Q: What does HSE06+D3 give for CdSn3O4 (space group I4mm) (external pressure of 6 GPa)?
A: The dilatation ΔV/V is -10.04 %.